triclinic Hf4Zr3ScAl12 (P1, no. 1)
functional: DFT (r2SCAN)
average bond length from Sc to its 13 closest atoms: 3.093 angstrom